DFT results

LiNbO3-type gallium iron oxide | r2SCAN+U with spin-orbit coupling | net canted moment per magnetic ion 0.051 μB | magnetic canting angle θ 0.59 deg